Simulation summary

C2N4O4Se3 (space group C2/c) by r2SCAN+D3(BJ)-ATM -> volume per atom 16.1 Å3/atom